Q: What does r2SCAN+rVV10 give for tricarbonyl(trimethylenemethane)ruthenium adsorbed on a full inhibitor layer of hexanethiol (bound by HexSH → C6H13S* + ½ H2; 6.1 per nm²), less one molecule per cell, on clean Cu(111) surface (1.48 nm² cell)?
A: The smallest adsorbate–inhibitor H–H separation is 2.27 Å, the precursor Ru height relative to the top of the undisturbed layer (highest heavy atom) is 2.0 Å and the net Bader charge on the adsorbed molecule is -0.01 e.

Task: estimate the r2SCAN+rVV10 result for (1-ethyl-1,4-cyclohexadiene)(ethylbenzene)ruthenium adsorbed on a full inhibitor layer of trimethoxy(propyl)silane (bound by Si(nPr)(OMe)3 → SiC5H13O2* + CH3O*; 1.7 per nm²) on bare TiN(100) (1.78 nm² cell) (remark: its electronic state is in doubt).
Answer: smallest adsorbate–inhibitor H–H separation 2.14 Å, precursor Ru height relative to the top of the undisturbed layer (highest heavy atom) 2.9 Å and net Bader charge on the adsorbed molecule 0.00 e

Q: What does r2SCAN+rVV10 give for tetrakis(dimethylamido)hafnium adsorbed on a full inhibitor layer of 3-hexyne (bound by hexyne → C6H9* + ½ H2; 3.4 per nm²) on clean W(110) surface (1.48 nm² cell)?
A: The smallest adsorbate–inhibitor H–H separation is 2.26 Å, the precursor Hf height relative to the top of the undisturbed layer (highest heavy atom) is 3.5 Å and the net Bader charge on the adsorbed molecule is 0.02 e.

Q: What does r2SCAN+rVV10 give for (1-ethyl-1,4-cyclohexadiene)(ethylbenzene)ruthenium adsorbed on a full inhibitor layer of trimethoxy(propyl)silane (bound by Si(nPr)(OMe)3 → SiC6H15O3* + ½ H2; 1.9 per nm²) on clean Ru(0001) surface (1.57 nm² cell)?
A: The smallest adsorbate–inhibitor H–H separation is 2.15 Å, the precursor Ru height relative to the top of the undisturbed layer (highest heavy atom) is 1.7 Å and the net Bader charge on the adsorbed molecule is 0.01 e.